{"compound": "HF attack on H₃Si–OH", "method": "CCSD(T) at the basis limit", "barrier [eV]": 0.856, "reaction energy [eV]": -0.439}
{"compound": "reaction between F(H₃SiO)₂Si-OSiH₃ and two molecules of HF", "method": "CCSD(T) at the basis limit", "barrier [eV]": 0.259}
{"compound": "F₃Si-OSiF₃ + HF + CH₃OH reaction", "method": "CCSD(T) (Psi4, basis: jun-cc-pV(T+d)Z, threshold: 0.0005)", "barrier [eV]": -0.166}
{"compound": "HF + Si₂O₂ ring reaction (H-terminated ring, F₂Si site)", "method": "CCSD(T) at the basis limit", "barrier [eV]": 0.511, "reaction energy [eV]": -1.732}